First-principles data

formula  space group  case  theory  remark  result
2H-MoTe2 (P63/mmc) with V on 12.5% of the Mo sites (1.6×10²¹ cm⁻³)  -  bulk layered crystal, periodic array of neutral dopants, at the undoped r2SCAN+rVV10 lattice, no spin-orbit coupling  TASK on r2SCAN+rVV10 geometries  not checked against measurements; its carriers are neither clearly free nor bound  doping-induced conduction band edge shift (aligned at the host cores) 0.040 eV; spectral weight retained by the conduction band edge 87 %; V contribution to the conduction band minimum 13 %; CBM spin splitting (minority − majority) 0.161 eV
amorphous SiO2 with 4.1 OH per nm²  -  band of the symmetric Si-Cl stretch of Cl bonded to Si (one mode per cell) at the reacting site after the step O-H* + SiHCl3 → O-SiHCl2* + HCl, 1.5 nm² cell  DFT-PBEsol  such values missed their lab check in r2SCAN+rVV10; one small patch, and a learned potential made the glass; the product may have lower forms; less sure, as it couples to atoms that were held  ν̃_harm 491 cm^-1
Ga$_{2}$O$_{3}$ with an amorphous structure  -  reaction Ga-O + H2 → Ga-H + H-O of one molecule with one Ga-O bond, one representative bond, d(Ga–O) = 1.87 Å, forming ∠Ga–O–Ga = 111° and 121°, attacked Ga bound to 4 O, leaving O to 3 Ga  PBE0-D3(BJ) on r2SCAN+rVV10 geometries  not checked against measurements; a learned potential made the glass; other bonds change too; the search is unsure in glasses with a metal  energy of the unreacted molecule adjacent to the bond vs. the isolated molecule and guest-free glass 0.97 eV
monoclinic HfO2  P21/c  Ti on Hf's site next to Y on Hf's site, charge -1, atom: Ti with 7 O at 1.82 to 2.47 Å, part of the defect  PBEsol ΔSCF on r2SCAN geometries  such values missed their lab check, which had only other elements  Ti 2p core-level shift with respect to Ti_Hf in the 0 charge state -0.26 eV
pseudomorphic Al0.25Ga0.75N on GaN(0001)  -  Ga atom (bonded to 4 N at 1.91 to 1.95 Å; 3.8 Å from the defect's centre; 1.0 Å into the GaN from the interface at the Ga face (0001) of GaN) at interstitial H (charge -1; 2.3 Å into the Al0.25Ga0.75N from the interface at the Ga face (0001) of GaN) in a stack  PBEsol ΔSCF on HSE06 geometries  atoms' shifts narrowly missed their lab check; one small model of the interface; the alloy is an ordered stand-in  XPS binding-energy shift of Ga 2p from the same atom's defect-free value -0.40 eV; initial-state Ga 2p binding energy shift relative to the same atom in the defect-free structure -0.39 eV; ΔE$_{B}$^final(Ga 2p), screening term only, vs. the same atom without the defect -0.01 eV
α-aluminium oxide  R$\bar{3}$c, no. 167  Hf-for-Al substitution complexed with a Ge-for-Al substitution, charge +1, spin 1/2, about C3 symmetry, nucleus: O with 1 Ge at 1.83 Å and 3 Al at 1.88 to 2.05 Å, 1.83 Å from the atom with the most spin, mean of 3 alike  DD-PBE0 on HSE06 geometries  this charge is never the stable one  isotropic ¹⁷O hyperfine constant A$_{iso}$ -65.7 MHz; ¹⁷O dipolar hyperfine coupling T (A∥ = a$_{iso}$ + 2T) -11.0 MHz; ¹⁷O C$_{Q}$ -3.87 MHz; spin-up minus spin-down electron count in the atom's Voronoi cell 0.062 electrons
the aqueous cleavage of the Ge-O bond of Ge(OGeH3)2(OH)-OGeH3 (a cluster model of GeO2) by OH⁻  -  3 further explicit waters, etchant at 1 mol/L, associative path  LC-ωPBE-D3(BJ)/SMD//B3LYP-D4  this method missed its lab check  Gibbs energy of activation at 25 °C taken as the largest increase from the reactants or any preceding minimum 46.1 kJ mol⁻¹; log10 of the pseudo-first-order Eyring rate constant per bond in s⁻¹ at 25 °C and 1 mol/L etchant 4.7
rutile titania  -  F-for-O substitution complexed with a F-for-O substitution, charge +1, spin 1/2, about C1 symmetry, nucleus: F with 3 Ti at 2.12 to 2.14 Å, part of the defect, 4.06 Å from the atom with the most spin  DFT-HSE06  this charge is never the stable one; in a test radical the isotropic part was over 25% off the all-electron value  smallest-magnitude principal value of the ¹⁹F hyperfine tensor -0.82 MHz; ¹⁹F principal hyperfine coupling constant (intermediate in magnitude) -0.85 MHz; ¹⁹F hyperfine A-tensor eigenvalue with the largest absolute value 1.65 MHz; core spin-polarization component of the ¹⁹F isotropic HFCC 0.04 MHz
bare m-ZrO$_{2}$(001) in a rearranged geometry after 1:2 exchange of oxygen for fluorine at 8.4 O sites/nm²  -  lateral cell area of 1.07 nm²  RPBE//r2SCAN+rVV10  a rebuilt layer, which a real surface needn't reach  modification-induced vacuum level shift, measured against the potential deep inside the slab 1.34 eV
first saddle point on the aqueous pathway for Si-Si bond cleavage in Si(OH)$_{3}$-Si(SiH$_{3}$)$_{3}$ (Si cluster model) by HF$_{2}$⁻  -  3 further explicit waters, etchant at 1 mol/L, associative path; at this point: Si-F forms  B3LYP-D4/C-PCM  -  Si–Si distance to the leaving group 2.337 Å; imag. freq. (abs. value) 128 cm^-1; internuclear distance of the nascent Si–F bond 2.209 Å; angle of the bond being formed to the leaving-group bond 78 °
ScAl$_{2}$  Fd$\bar{3}$m, no. 227  freestanding (111) thin film (t = 0.65 nm), 5-atomic-layer slab, both surfaces Al-terminated, unrelaxed spacing of 1.64 Å to the subsurface Sc layer, T = 300 K, transport along [10$\bar{1}$]  DFT-r2SCAN  not checked against measurements; very sensitive to the Fermi level  ballistic conductance divided by width (G$_{b}$/W) 3.69 G₀/nm; G$_{ballistic}$/A 0.437 ×10¹⁵ S/m²; ballistic conductance per unit area normalised by its bulk value 0.803; relative conductivity σ/σ$_{bulk}$ (constant-τ approximation, same τ for both) 0.688
a-In–Ga–Zn–O with cation ratio In:Ga:Zn = 2:3:1  -  O atom (bonded to 2 In and 1 Ga; 3.11 Å from the defect) at interstitial H (charge -1; as H on metal; nearest metals In at 1.9 Å, In at 1.9 Å, In at 2.8 Å, Ga at 3.0 Å and Ga at 3.1 Å)  LAK on r2SCAN geometries  such values missed their lab check; a learned potential made the glass; usually not the lowest form at this charge; includes a lasting rearrangement of the glass  electric quadrupole coupling constant C_Q of the O-17 nucleus 4.72 MHz